According to r2SCAN molecular dynamics, the recoil ejection of SiF from the surface of alpha-cristobalite SiO2 (101) (fluorine coverage: 4.9 atoms/nm²) (kick 50° from the outward normal at a random open azimuth to the group SiF as a whole, which has 3 Si-O bonds to the surface and whose Si lies 1.45 Å below the highest atom, 1.63 nm² cell at 0 K, one trajectory after a recoil of 29.55 eV) has a sum of the sphere-projected local magnetic moments on the SiF at 7.44 fs of 0.00 μB, a sum of the sphere-projected local magnetic moments on the SiF at 17.27 fs of 0.36 μB, a sum of the sphere-projected local magnetic moments on the SiF at 28.75 fs of 0.02 μB, a sum of the sphere-projected local magnetic moments on the SiF at 40.65 fs of 0.00 μB, a sum of the sphere-projected local magnetic moments on the SiF at 55.91 fs of 0.00 μB and a sum of the sphere-projected local magnetic moments on the SiF at 71.71 fs of 0.02 μB.